Calculated properties

| Formula | Case | Functional | Remark | Areal net Bader charge density of the lower TaN slab [e/nm²] | Areal Bader charge density of the top Rh [e/nm²] |
|---|---|---|---|---|---|
| TaN(111)/Rh(111) contact (N-terminated rock-salt TaN, fcc Rh) | listed from the bottom up, matched at 3:4 surface cells, strained by up to 0.1%, each crystal's close-packed rows turned from the last one's by 30° | r2SCAN | an idealized interface; a layer is distorted or partly rebuilt | 4.6 | -4.6 |